Zn2SnO4 [P4122], Ir on Sn's site by DD-RSH-CAM => shortest Ir–O bond length, q = -1 2.05 angstrom, Ir displacement from the ideal lattice site, charge state -1 0.06 angstrom
Pb2ZrTiO6 [R3m], Ir on Ti's site by hybrid DFT (HSE06) => shortest Ir–O bond length, q = +5 1.84 angstrom, Ir displacement from the ideal lattice site, charge state +5 0.13 angstrom, shortest Ir–O bond length, q = +3 1.84 angstrom, Ir displacement from the ideal lattice site, charge state +3 0.15 angstrom, shortest Ir–O bond length, q = +2 1.88 angstrom, Ir displacement from the ideal lattice site, charge state +2 0.16 angstrom
tetragonal barium titanate, Ir-for-Ba substitution by hybrid DFT (HSE06) (remark: the perfect host is probably unstable at 0 K) => shortest Ir–O bond length, q = -1 2.04 angstrom, Ir displacement from the ideal lattice site, charge state -1 1.68 angstrom
α-tellurium dioxide, Ir-for-Te substitution by hybrid DFT (HSE06) => shortest Ir–O bond length, q = -5 2.04 angstrom, Ir displacement from the ideal lattice site, charge state -5 0.76 angstrom
Aurivillius-phase SrBi2Ta2O9 [Cmc21], Ir on Ta's site by DFT (r2SCAN) => shortest Ir–O bond length, q = 0 1.86 angstrom, Ir displacement from the ideal lattice site, charge state 0 0.09 angstrom, shortest Ir–O bond length, q = -1 1.95 angstrom, Ir displacement from the ideal lattice site, charge state -1 0.09 angstrom, shortest Ir–O bond length, q = -2 2.01 angstrom, Ir displacement from the ideal lattice site, charge state -2 0.12 angstrom